First-principles data

With HISS, we obtain for a Pt interstitial defect in α-quartz silicon dioxide (P3221, no. 154) (spin state with total moment 1 μB for defect charge -1 and 0 μB for defect charge -2, metastable form of the defect at charge -1) (remark: one charge is never the lowest (negative U)) a configuration-coordinate difference ΔQ between the q = -1 and q = -2 equilibrium geometries of 5.17 amu^½ Å and a peak atomic displacement for the -1/-2 charge-state pair of 0.44 Å.
With rev-vdW-DF2, we obtain for CH3CH(CH3)NCCH2(a) → CH3CH(CH3)N(a) + CH2C(a), NiAl(110), Al/Ni termination (remark: not checked against measurements) a reaction energy for separately adsorbed reactants and products of -0.18 eV.
Calculations on a slab model of the orthorhombic Pca21 ZrO2 (110) surface (free-standing, 10 cation layers) (c as the polar axis, unpassivated) with r2SCAN+rVV10 (remark: not checked against measurements) yield a CN_eff (cation layer 1 from the surface, two-face average) of 5.2, a CN_eff (cation layer 2 from the surface, two-face average) of 6.6, a CN_eff (cation layer 3 from the surface, two-face average) of 6.8, a CN_eff (cation layer 4 from the surface, two-face average) of 6.8 and a CN_eff (cation layer 5 from the surface, two-face average) of 6.8.
With transition-state theory on r2SCAN+rVV10, we obtain for the reaction [C2H3O2]* + HfCl4 → Cl* + [C2H3O2]HfCl3* at a full inhibitor layer of acetic acid (bound by AcOH → C2H3O2* + ½ H2; 7.6 per nm²), less one molecule per cell, on bare Ru(0001) (1.57 nm² cell, gas at 10 Pa) (remark: not checked against measurements; a higher saddle may lie on the way; the product can fall back, so it assumes a further step that takes 1 s; with estimated vibrations) a log10 of the net rate per site in s⁻¹ at 150 °C, ignoring competing reactions of 4.1, a log10 of the net rate per site in s⁻¹ at 250 °C, ignoring competing reactions of 3.6 and a log10 of the net rate per site in s⁻¹ at 350 °C, ignoring competing reactions of 1.1.
Calculations on an O atom (bonded to 2 In and 2 Zn at 2.04 to 2.17 Å) in a-InGaZnO4 cooled at a rate of 3 × 10¹² K/s (defect-free quenched configuration #5) with r2SCAN with semicore states (remark: such values missed their lab check; a learned potential made the glass) yield an oxygen-17 quadrupolar coupling C_Q of 3.33 MHz.
With scalar-relativistic MP2, we obtain for the Be + Ba system (two neutral atoms in free space) (energies in the center-of-mass system, collision at zero impact parameter, lowest state found) (remark: not checked against measurements) a distance of closest approach at 1 eV of 2.540 Å, a distance of closest approach at 30 eV of 1.196 Å, a distance of closest approach at 100 eV of 0.861 Å, a distance of closest approach at 300 eV of 0.606 Å, a distance of closest approach at 1000 eV of 0.3849 Å and a distance of closest approach at 3000 eV of 0.2387 Å.
With rev-vdW-DF2, we obtain for the H-transfer step from adsorbed CCHCHCHC to the Mo(110) surface, CCHCHCHC* → CCHCHCC* + H* (remark: not checked against measurements) a reaction energy for separately adsorbed reactants and products of -0.39 eV.
With HSE06, we obtain for a Nb interstitial defect in diamond cubic silicon (minimum-energy configuration at every charge state) a (0/−1) charge transition level above the VBM of 0.94 eV, a shift per unit pressure of the (0/-1) defect level measured from the valence band edge, E_T − E_V of -16 meV/GPa and a pressure dependence of the (0/-1) level depth below E_C, d(E_C − E_T)/dP of -1 meV/GPa. Measurements on Si (Fd-3m) find a defect level below the conduction band of 0.28 eV (single crystal, for Nb, acceptor, interstitial, DLTS).
With ωB97M-V with measured sublimation enthalpies and rev-vdW-DF2's formation energy of the solid, we obtain for the reaction 2 Ni(CH2CHCH2)2(g) + SiH3CH3(g) → Ni2Si(s) + 7/2 CH3CHCH2(g) + 1/2 CH2CCH2(g) + CH3(g) (remark: this method missed its lab check) a heat of reaction at 298 K (ΔH) of -3.36 eV.
With ωB97X-D3(BJ), we obtain for gaseous Si(OH)(OSiH3)2(N(CH3)2) a molecular dipole moment of 1.75 D.
Calculations on F-doped 180° (010) domain wall (F on the O site) in the polar orthorhombic Pca2_1 phase of HfO2 (DW type: tetragonal pattern conserved with no polar-layer offset, charge: +1, defect position in nonpolar parent cell: (0.25, 0.75, 0.25), site: 3-fold O, DW area per defect: 53 Å²) with PBEsol on r2SCAN+rVV10 geometries (remark: not checked against measurements; uncorrected for its images' field, which can attract the wall) yield a defect-to-DW binding energy (positive means attraction) of -0.003 eV and an unsigned energy difference of the defect between the two domains of 0.008 eV.
Calculations on aluminum nitride (P63mc, no. 186) (WZ structure, constant hydrostatic P = 4 GPa, (0001)[1-100] shear loading, other σ_ij relaxed, stress and strain referenced to the unsheared crystal at P) with r²SCAN yield a strain enthalpy at 21% shear strain of 154.3 meV/atom, a strain enthalpy at 24.5% shear strain of 201.0 meV/atom, a strain enthalpy at 28% shear strain of 249.6 meV/atom and a strain enthalpy at 31.5% shear strain of 297.6 meV/atom.
Calculations on an N dangling bond (backed by two Si) near the interface of Si3N4 on the polar faces of Al0.25Ga0.75N (3.3 Å into the amorphous Si3N4 from interface 2, the N face, (000-1), of Al0.25Ga0.75N against Si3N4, total charge 0, reaction: N• + H2 → N-H + H) with LC-ωPBE (remark: one path at one site in one model; the released atom ends up bonded, not free; an end point may not be fully relaxed; the reactants have a lower arrangement; not checked against measurements) yield an initial-state energy relative to the isolated neutral dangling bond and gas-phase H2 of 0.55 eV.
Calculations on Mo/Co(0001) (single adatom, 3% biaxial compression) with transition-state theory on r2SCAN+rVV10 with RPBE's prefactor (remark: not checked against measurements) yield a hopping rate per path in the easiest direction at 25 °C of 4.4e+09 s⁻¹, a hopping rate per path in the easiest direction at 100 °C of 1.6e+10 s⁻¹ and a hopping rate per path in the easiest direction at 250 °C of 7.4e+10 s⁻¹.
Calculations on a Zn atom (bonded to 4 O; 3.41 Å from the defect) at an O vacancy holding one H (charge -1; as H on metal; the missing O was bonded to 2 Ga and 2 Zn; nearest metals Ga at 1.1 Å, Ga at 1.7 Å, Zn at 2.5 Å, Ga at 3.2 Å and Zn at 3.4 Å) in amorphous GaZnO_x (Ga/Zn = 2/1) with r²SCAN (remark: such values missed their lab check; a learned potential made the glass; metals trap two of the electrons, and in HSE06 such forms are almost never as stable as charge +1; includes a lasting rearrangement of the glass) yield a zinc-67 quadrupolar coupling C_Q of -29.9 MHz and a η_Q of 0.36.
With r2SCAN+rVV10, we obtain for vacancy-compensated Sr-doped Pca2₁ ZrO2 (Sr on 6.25% of cation sites, vacancies on 3.12% of O sites) with the dopants filling adjacent cation planes normal to b in turn (σ = 0, Zr30Sr2O62 supercell) an average dynamical charge of Sr, Born (transverse) of 2.62 e, an average dynamical charge of Zr, Born (transverse) of 5.31 e and an average dynamical charge of O, Born (transverse) of -2.65 e.
Calculations on Cl at the coherent interface of Ir(111) with Ru(0001) (most stable site, one solute atom per 0.77 nm², matched at 1:1 surface cells, rotated by 0°, Ru strained by 0.5% and 0.5%) with r²SCAN (remark: an idealized interface, with no sites tried inside the Ru) yield a minimum Cl-Ru distance from the solute of 2.26 Å, a minimum Cl-Ir distance from the solute of 2.86 Å, a Cl solute charge from Bader analysis of -0.38 e and an atomic volume of the Cl solute (Voronoi) of 14.5 Å³.
With HSE06 on r2SCAN geometries, we obtain for an O atom (bonded to 2 In and 2 Zn; to 1 In and 3 Zn without the defect; 2.96 Å from the defect) at an O vacancy holding two H (charge 0; as two H on metals; the missing O was bonded to 2 In and 2 Zn; nearest metals Zn at 1.9 Å, Zn at 2.3 Å, In at 2.4 Å, In at 2.6 Å and Zn at 2.7 Å) in amorphous InZnO_x (In/Zn = 1/3) (remark: such values missed their lab check; a learned potential made the glass; includes a lasting rearrangement of the glass) an oxygen-17 quadrupolar coupling C_Q of -2.55 MHz.
With ωB97M-V//ωB97X-D3(BJ), we obtain for the gas-phase ion-pair formation e⁻ + ZnH(SiMe3) → Zn(SiMe3)⁺ + H⁻ + e⁻ (remark: not checked against measurements) a 0 K thermochemical limit for the reaction of 8.33 eV.
With ωB97M-V without VV10//ωB97X-D3(BJ), we obtain for gaseous Sc(SiMe3)Cl2 (name: dichloro(trimethylsilyl)scandium) a molecular dipole moment of 1.12 D.
With harmonic transition-state theory on RPBE//rev-vdW-DF2, we obtain for the reaction CNH2* → NH2* + C* on Si-terminated hexagonal MoSi2(10-11) a log10 of the forward rate constant in s⁻¹ at 200 °C of -2.4, a log10 of the forward rate constant in s⁻¹ at 300 °C of 0.2, a log10 of the forward rate constant in s⁻¹ at 400 °C of 2.0 and a log10 of the backward rate constant in site⁻¹ s⁻¹ at 300 °C and unit coverages of -6.4.
Calculations on the reaction O-H* + ZrCl4 → O-ZrCl3* + HCl (first ligand exchange) on hydroxylated wz-ZnO(0001) with 5.6 bridging OH per nm² (surface cell area 1.08 nm²) with RPBE//r2SCAN+rVV10 (remark: not checked against measurements; the polar slab has an unscreened field) yield a reaction energy after desorption of the gaseous product, relative to the separated reactants of -0.93 eV and an energy of the separated products relative to the separated reactants, at the best site found of -1.25 eV.
With r²SCAN, we obtain for an O atom (bonded to 2 Ga and 1 Zn at 1.84 to 1.92 Å) in amorphous In-Ga-Zn-O (In:Ga:Zn = 1:3:6) (defect-free quenched configuration #4) (remark: such values missed their lab check; a learned potential made the glass; the sign means little, as η is near 1) an oxygen-17 quadrupolar coupling C_Q of 4.53 MHz and a η_Q of 0.98.
Calculations on Al-doped 180° (110) domain wall (Al on the Hf site) in the polar orthorhombic Pca2_1 phase of Hf0.5Zr0.5O2 (with the tetragonal pattern reversed and the polar layers in register, cations ordered in planes that alternate along c, charge -1, defect at (0, 0, 0) of the non-polar parent's cell, one defect per 74 Å² of wall, wall moving with oxygen crossing the cation plane) with PBEsol on r2SCAN+rVV10 geometries (remark: not checked against measurements; depends on the cell's width) yield an E_b of the pristine domain wall (same wall area) of 0.256 eV.
Calculations on gaseous SnEt3 (name: triethyltin) with ωB97M-V//ωB97X-D3(BJ) yield a cation relaxation energy (E_relaxed − E_neutral geometry) of -0.87 eV and a ΔE_relax (anion, neutral geometry → anion geometry) of -0.54 eV.
Calculations on gas-phase CFI fragmenting into CF and atomic iodine with ωB97M-V//ωB97X-D3(BJ) (remark: not checked against measurements) yield a BDE(0 K) of 1.85 eV.
Calculations on a hydroxyl's H at an O vacancy holding two H (charge +2) in amorphous In-Ga-Zn-O (In:Ga:Zn = 1:2:1) with r²SCAN (remark: such values missed their lab check, which had only other elements; a learned potential made the glass; some sites include a lasting rearrangement of the glass) yield a mean abs(C_Q) for ²H over 4 sites of 0.229 MHz, a ²H nuclear quadrupole coupling constant C_Q (absolute value, minimum over 4 sites) of 0.137 MHz, a maximum magnitude of the ²H quadrupolar coupling constant C_Q over 4 sites of 0.306 MHz and a standard deviation (1σ) of the magnitude of the ²H quadrupolar coupling constant C_Q over 4 sites of 0.079 MHz.
Calculations on the gas-phase dissociative ionization e⁻ + SiClI → SiI + Cl⁺ + 2 e⁻ with CCSD(T)//ωB97X-D3(BJ) (remark: not checked against measurements) yield a 0 K thermochemical limit for the reaction of 17.14 eV.
With ωB97M-V//ωB97X-D3(BJ), we obtain for the gas-phase ion-pair formation e⁻ + phenol → C6H5O⁺ (SMILES Oc1[c]cccc1) + H⁻ + e⁻ (remark: not checked against measurements) a 0 K thermochemical limit for the reaction of 12.48 eV.
Calculations on intact adsorbed WF6 on clean Rh(111) surface (adsorption density 1.01 nm⁻²) with r2SCAN on r2SCAN+rVV10 geometries yield an adsorbate-modified work function of 6.34 eV.
With HSE06, we obtain for OH on Se's site in free-standing monolayer PdSe2 (pentagonal) (remark: a hybrid suits the metal reservoir poorly; not checked against measurements) a formation energy when neutral (from O2 gas, H2 gas and solid Se) of -0.10 eV.
With HSE06 (relaxed in HSE06), we obtain for N on O's site in amorphous In-Ga-Zn oxide (In:Ga:Zn = 1:1:2) (at an O site originally bonded to Zn at 1.96 Å, Zn at 1.97 Å, Zn at 2.12 Å, In at 2.17 Å) (remark: a learned potential made the glass; not checked against measurements, and a related check on crystals missed; one site in one model) a (+1/0) charge transition level below the CBM of 1.68 eV, a (0/−1) charge transition level below the CBM of 0.79 eV, a (+1/−1) charge transition level above the VBM of 1.21 eV, a (+1/0) charge transition level above the VBM of 0.77 eV and a (0/−1) charge transition level above the VBM of 1.66 eV.